Ru2FeAl (Fm-3m) by MACE-MPA-0 (machine-learned potential) (remark: not the ground state; without LO-TO splitting) → top optical phonon 295 cm⁻¹
Rb2NaCoH6 (P-3m1, trigonal) by AM05 (remark: without LO-TO splitting) → top optical phonon 1739 cm⁻¹
MgZnS2 (P3m1, trigonal) by PET-MAD-S 1.6 (machine-learned potential) (remark: without LO-TO splitting) → top optical phonon 363 cm⁻¹
Li3InSc8Ni4 (I4/mmm, tetragonal) by PET-OMat-S (machine-learned potential) (remark: without LO-TO splitting) → top optical phonon 335 cm⁻¹
CaPt2ZnSn (P4/nmm, tetragonal) by PBEsol (remark: without LO-TO splitting) → top optical phonon 220 cm⁻¹
TiFe2Al (P4/mmm, tetragonal), ε_biax = -1.5% in the (100) plane by EAM (force field) (remark: without LO-TO splitting) → top optical phonon 267 cm⁻¹
TiSiC2 (P6_3mc, hexagonal) by PBEsol (remark: without LO-TO splitting) → top optical phonon 797 cm⁻¹
CaAu2 (P6/mmm, hexagonal) by PBEsol (remark: without LO-TO splitting) → top optical phonon 144 cm⁻¹
Sn3SeTe2 (P-3m1, trigonal) by PET-OMat-S (machine-learned potential) (remark: without LO-TO splitting) → top optical phonon 138 cm⁻¹
Fe2As2O7 (P2_1/c, monoclinic) by MACE-MPA-0 (machine-learned potential) (remark: doubtful: it relaxed to a cell whose proportions differ from the given one's by over 8%; without LO-TO splitting) → top optical phonon 859 cm⁻¹
Sr8Ir4CoPd3 (R3m, rhombohedral) by SevenNet-0 (machine-learned potential) (remark: without LO-TO splitting) → top optical phonon 185 cm⁻¹
LiSb3O4Br2 (Amm2, orthorhombic) by SevenNet-l3i5+D3(BJ) (machine-learned potential) (remark: without LO-TO splitting) → top optical phonon 529 cm⁻¹
Fe6GaGe (P4/mmm, tetragonal) by PBEsol (remark: without LO-TO splitting) → top optical phonon 296 cm⁻¹
GdNiMg4Ge2 (R-3m) by MACE-MPA-0 (machine-learned potential) (remark: without LO-TO splitting) → top optical phonon 239 cm⁻¹
Ca2SbH (P4/nmm, tetragonal) by PBEsol (remark: without LO-TO splitting) → top optical phonon 971 cm⁻¹
Zr2Co2Ag (Immm, orthorhombic) by PET-OMat-S (machine-learned potential) (remark: without LO-TO splitting) → top optical phonon 264 cm⁻¹
Hf4Si2CP (P-3m1, trigonal) by SevenNet-0 (machine-learned potential) (remark: without LO-TO splitting) → top optical phonon 462 cm⁻¹
hexagonal close-packed Sn by PBEsol (remark: without LO-TO splitting) → top optical phonon 109 cm⁻¹ [experiment: Sn (β-Sn, I41/amd): highest zone-centre phonon = 126.6 cm⁻¹ (Γ5 mode, zero-pressure value of fit to pressure data, Raman spectroscopy)]
C36H22Br3N10 (P-1, triclinic) by MACE-MPA-0+D3(BJ) (machine-learned potential) (remark: without LO-TO splitting) → top optical phonon 3172 cm⁻¹
Sc2FeAl4Ge2 (I4/mmm) by PBEsol (remark: without LO-TO splitting) → top optical phonon 399 cm⁻¹
MgCoSn (P4/nmm, tetragonal) by PET-OMat-S (machine-learned potential) (remark: without LO-TO splitting) → top optical phonon 259 cm⁻¹
Ag2CuGa2 (I4mm) by PBEsol (remark: without LO-TO splitting) → top optical phonon 201 cm⁻¹
B6Bi (R-3m) by PBEsol (remark: without LO-TO splitting) → top optical phonon 971 cm⁻¹
Zn3SnS4 (Pm-3m) by PET-MAD-S 1.6 (machine-learned potential) (remark: without LO-TO splitting) → top optical phonon 254 cm⁻¹
AgCu2BiSe4 (I-42m, tetragonal) by SevenNet-l3i5 (machine-learned potential) (remark: without LO-TO splitting) → top optical phonon 182 cm⁻¹
GdYAs2 (R-3m, rhombohedral) by PET-OMat-S (machine-learned potential) (remark: without LO-TO splitting) → top optical phonon 181 cm⁻¹
NaCaSbCl6 (P312, trigonal) by PET-OMat-S (machine-learned potential) (remark: without LO-TO splitting) → top optical phonon 235 cm⁻¹
MnOs6Ga6 (Immm) by PET-OMat-S (machine-learned potential) (remark: doubtful: it relaxed to a cell whose proportions differ from the given one's by over 8%; without LO-TO splitting) → top optical phonon 277 cm⁻¹
Ir3AgCu2Al2 (Pmmm) by MACE-MPA-0 (machine-learned potential) (remark: without LO-TO splitting) → top optical phonon 334 cm⁻¹
Pt3C (P6322) by PET-OMat-S (machine-learned potential) (remark: without LO-TO splitting) → top optical phonon 483 cm⁻¹
Ga2AlAs3 (I-4m2), +2.4% biaxial strain in the (001) plane, other dimensions held by PET-OMat-S (machine-learned potential) (remark: without LO-TO splitting) → top optical phonon 344 cm⁻¹
Ni5GaP (P4/mmm, tetragonal) by HSE06 (remark: without LO-TO splitting) → top optical phonon 404 cm⁻¹